Calculated properties

NH adsorbed on Ir(111), with a quarter layer of O in fcc hollows (2×2) (coverage 0.98 per nm², intact) was studied in vdW-DF2, where its shortest N-Ir bond length between adsorbate and surface equals 2.03 angstrom.